* BaAg2Au2Sb2 (space group R-3m, rhombohedral): r²SCAN+rVV10 volume per atom 24.0 Å^3/atom